Computed values

rock-salt barium sulfide [No. 225], (110) slab, thickness t = 9.1 Å / PET-OMat-S (machine-learned potential) / surface energy σ: 0.61 J m-2
ordered In$_{0.4}$Ga$_{0.6}$As [No. 160], (11$\bar{2}$0) slab, thickness t = 6.2 Å / r2SCAN (remark: doubtful: it includes the strain energy of another functional's geometry) / surface energy σ: 0.64 J m-2
CrB-type scandium monosilicide, (001) slab, thickness t = 12.7 Å / optB88-vdW (remark: doubtful: it includes the strain energy of another functional's geometry) / surface energy σ: 1.53 J m-2
NiCu$_2$ [No. 12], (110) slab, thickness t = 9.9 Å / PBE / surface energy σ: 1.76 J m-2
FeB-type titanium monosilicide, (001) slab, thickness t = 5.0 Å / PBE / surface energy σ: 2.37 J m-2
GaAlNP [P3m1], (11-20) surface, 3.5 Å film / SevenNet-l3i5 (machine-learned potential) / surface energy σ: 0.34 J m-2
ordered Zr$_{0.5}$Ti$_{0.5}$Si [No. 31], (100) slab, thickness t = 3.7 Å / PBEsol (remark: doubtful: it includes the strain energy of another functional's geometry) / surface energy σ: 2.13 J m-2
CdPb [No. 166], (11$\bar{2}$0) slab, thickness t = 6.8 Å / LDA (remark: doubtful: it includes the strain energy of another functional's geometry) / surface energy σ: 0.42 J m-2
CoNiSi4 [C2/m], (001) surface, 6.4 Å film / MACE-MPA-0 (machine-learned potential) / surface energy σ: 1.65 J m-2
zinc-blende boron phosphide, (110) slab, thickness t = 8.0 Å / PET-MAD-S 1.6 (machine-learned potential) / surface energy σ: 2.14 J m-2
ThPd$_2$Si$_2$ [No. 139], (100) slab, thickness t = 4.2 Å / r2SCAN / surface energy σ: 1.68 J m-2
TaW [No. 67], (010) slab, thickness t = 6.9 Å / PBEsol / surface energy σ: 3.16 J m-2
cadmium oxide [No. 216], (110) slab, thickness t = 7.3 Å / PBEsol (remark: doubtful: it includes the strain energy of another functional's geometry) / surface energy σ: 0.95 J m-2; vs measured: CdO (Fm-3m): mean surface energy = 0.5 J/m² (rough surface enthalpy from heat of dissolution of powder, heat of solution calorimetry)
face-centered cubic palladium, (001) slab, thickness t = 15.5 Å / PET-OMAD-S (machine-learned potential) / surface energy σ: 1.77 J m-2; vs measured: Pd (fcc, Fm-3m): mean surface energy = 2.1 J/m²
rock-salt sodium bromide [No. 225], (110) slab, thickness t = 4.2 Å / r2SCAN (remark: doubtful: it includes the strain energy of another functional's geometry) / surface energy σ: 0.28 J m-2; vs measured: NaBr (Fm-3m): surface energy = 0.178 J/m² ((001) face, extrapolated to 0 K, cleavage or contact angle)
CoCuAl2 [P4/mmm], (110) surface, 12.2 Å film / vdW-DF-cx (remark: doubtful: it includes the strain energy of another functional's geometry) / surface energy σ: 1.92 J m-2